Simulation summary

Q: What does DFT (LDA) give for the MnP-type nickel germanide(1 0 0) surface (7.9 Å film)?
A: The WF is 4.6 eV.

Task: estimate the DFT-PBEsol result for the Cd2MgPAs(11-20) surface [No. 156] (6.3 Å film).
Answer: E_vac − E_CBM 4.8 eV

Task: estimate the DFT-PBEsol result for Cu2Co [No. 225].
Answer: DOS within ~0.2 eV of E_F 1.723 states/eV per atom, near-E_F spin polarization -79.16 % and maximum site-projected spin moment 1.562 Bohr magnetons

Task: estimate the DFT-PBEsol result for a thin film exposing the (010) face of calcium magnesium silicide (CaMgSi) (about 9 Å thick, with Na for the outermost Mg).
Answer: average nearest-neighbour interatomic distance 2.824 Å, z_max − z_min of the atomic positions 8.506 Å and distance from a substituent to the closest unsubstituted atom of the slab 2.943 Å